{"compound": "CuRbS", "space_group": "I4/mmm", "system": "relaxed from I-4m2", "method": "GGA-PBEsol", "formation energy [eV atom⁻¹]": -0.69}
{"compound": "AsGa4N2P", "space_group": "P3m1", "method": "r2SCAN+SOC", "formation energy [eV atom⁻¹]": -0.25}
{"compound": "Ta2MoZn", "space_group": "P4/mmm", "method": "optB88-vdW", "formation energy [eV atom⁻¹]": -0.06}
{"compound": "AlFO4Sr3", "space_group": "I4/mcm", "method": "r²SCAN", "formation energy [eV atom⁻¹]": -3.35}
{"compound": "CuScSe2", "space_group": "P4/mmm", "method": "MS1", "formation energy [eV atom⁻¹]": -0.95}
{"compound": "Al2O6PbZr", "space_group": "P-3m1", "method": "r2SCAN+rVV10", "formation energy [eV atom⁻¹]": -2.79}
{"compound": "ordered Zr0.5Ti0.5Si", "space_group": "Amm2", "method": "SG4", "formation energy [eV atom⁻¹]": -0.96}
{"compound": "BeCd4Se3Te2", "space_group": "Imm2", "method": "HSE06", "remark": "doubtful: it includes the strain energy of another functional's geometry", "formation energy [eV atom⁻¹]": -0.64}
{"compound": "CsNaS", "space_group": "R-3m", "method": "HSE06", "formation energy [eV atom⁻¹]": -1.04}
{"compound": "ScAg4Al", "space_group": "F-43m", "method": "HSE06", "formation energy [eV atom⁻¹]": -0.06}
{"compound": "AsLuScTe", "space_group": "R3m", "method": "r²SCAN", "formation energy [eV atom⁻¹]": -1.52}
{"compound": "YTaGe", "space_group": "P4/nmm", "method": "WC", "remark": "doubtful: it includes the strain energy of another functional's geometry", "formation energy [eV atom⁻¹]": -0.65}
{"compound": "PSi", "space_group": "P63/mmc", "method": "RPA@r2SCAN", "formation energy [eV atom⁻¹]": 0.15, "measured": "PSi (Cmc21): formation enthalpy = -62 kJ/mol (298 K, relative to white phosphorus)"}
{"compound": "GaO4Ta", "space_group": "Pnc2", "method": "GGA-PBEsol", "formation energy [eV atom⁻¹]": -2.48}
{"compound": "AlLa3Mg2Y3Zn3", "space_group": "Imm2", "method": "r²SCAN", "formation energy [eV atom⁻¹]": -0.26}
{"compound": "Hf3TiIn", "space_group": "Imm2", "method": "MACE-MPA-0 (machine-learned potential)", "formation energy [eV atom⁻¹]": -0.06}
{"compound": "Rh5Ta", "space_group": "Cmmm", "method": "HSE06", "formation energy [eV atom⁻¹]": -0.53}
{"compound": "Nb2PtSi2", "space_group": "Immm", "method": "MS-PBEl", "formation energy [eV atom⁻¹]": -0.74}
{"compound": "ordered Ge0.25Si0.75", "space_group": "I-42d", "method": "LDA", "formation energy [eV atom⁻¹]": 0.01}
{"compound": "Mo2NbSi2", "space_group": "P4/mbm", "method": "HSE06", "formation energy [eV atom⁻¹]": -0.39}
{"compound": "Y6AlSn", "space_group": "P4/mmm", "method": "SCAN", "remark": "doubtful: it includes the strain energy of another functional's geometry", "formation energy [eV atom⁻¹]": -0.33}
{"compound": "Ni3Sb", "space_group": "P63/mmc", "method": "PET-OMat-S (machine-learned potential)", "formation energy [eV atom⁻¹]": -0.13, "measured": "Ni3Sb (δ, Pmmn): formation enthalpy = -75.3 kJ/mol"}
{"compound": "O4SSr", "space_group": "I41/amd", "method": "r²SCAN", "formation energy [eV atom⁻¹]": -2.43, "measured": "O4SSr (Pnma): formation enthalpy = -1453.1 kJ/mol (298 K)"}
{"compound": "LiPt2Zn3Zr3", "space_group": "P-62m", "method": "r²SCAN", "formation energy [eV atom⁻¹]": -0.67}